DFT results

crystal & method & phonon frequency with the largest IR intensity [cm⁻¹] & integrated molar absorption coefficient of the strongest IR line [km/mol per formula unit] & volume-normalised total infrared band strength [km/mol per Å³] & strongest IR peak intensity normalized to the sum of all IR intensities [%] & highest zone-centre vibrational wavenumber excluding the longitudinal-optical (LO) shift [cm⁻¹] \\
\hline
rhombohedral caesium lead fluoride & DFT (r2SCAN) & 159 & 659 & 14.65 & 41 & 410 \\